DFT results

r2SCAN+rVV10 gives Ba3PtS2 (space group #71) a rms displacement at 298 K (Ba, a) of 0.105 Å, a rms displacement at 298 K (Ba, b) of 0.105 Å, a rms displacement at 298 K (Ba, c) of 0.105 Å, a rms displacement at 298 K (Pt, a) of 0.122 Å, a rms displacement at 298 K (Pt, b) of 0.122 Å and a rms displacement at 298 K (Pt, c) of 0.115 Å.

HSE06 + spin-orbit coupling gives holes in ThNF (space group R-3m) a highest power factor over relaxation time (300 K) of 18 ×10¹⁰ W/(m K² s), a highest power factor over relaxation time (600 K) of 35 ×10¹⁰ W/(m K² s) and a highest power factor over relaxation time (900 K) of 51 ×10¹⁰ W/(m K² s).

r2SCAN gives RbS8V5 (space group #8) (evaluated at temperature T = 300 K) a median free path (heat carriers) of 41 nm, a median speed (heat carriers) of 2.9 km/s and a median lifetime (heat carriers) of 13 ps.

r2SCAN gives F30SSr7Y6 (space group #148) a rms displacement along one axis at 0 K (Sr) of 0.043 Å, a rms displacement along one axis at 0 K (Y) of 0.035 Å, a rms displacement along one axis at 0 K (S) of 0.051 Å and a rms displacement along one axis at 0 K (F) of 0.063 Å.